Simulation summary

wurtzite GaN [P63mc], Cd on Ga's site next to Mn on Ga's site, charge +1, spin 1, about Cs symmetry, nucleus: Cd with 4 N at 2.15 to 2.28 Å, part of the defect, 3.24 Å from the atom with the most spin / hybrid DFT (HSE06) (remark: the isotropic part lacks core polarization) / isotropic part of the hyperfine interaction with cadmium-111 -30.0 MHz / anisotropic ¹¹¹Cd hyperfine coupling constant b (A∥ = a + 2b) -1.28 MHz